Calculated properties

PtPdGeSi (space group Pmn2₁) | MACE-MPA-0 (machine-learned potential) | lowest optical phonon frequency at Γ (imaginary shown as negative): 52.84 cm^-1
Ta₃AlC₂ (space group P6₃/mmc), Zn_Al center, doped with 25% zinc | DFT-PBE | unit-cell parameter a: 3.110 Å | lattice parameter c: 19.15 Å | ⟨dNN⟩ (dopant site, 12-fold coordination): 2.984 Å | relative change in mean atomic volume: 0.111 %
NaHF₂ (sodium hydrogen difluoride) (space group R3̄m), Pt_Na center, 1/8 substitution | DFT-PBE | total spin magnetic moment of the cell: 1 μ_B | largest local magnetic moment (spin contribution): 0.805 μ_B
VMn₂Al (space group Fm3̄m), Ni_Al center, doped with 12.5% nickel | DFT-r2SCAN (remark: doubtful) | DOS near EF (about ±0.4 eV): 0.430 states/eV per atom | spin polarisation in the vicinity of the Fermi level: 20.98 % | total spin magnetic moment of the cell: 34.16 μ_B | largest local magnetic moment (spin contribution): 3.365 μ_B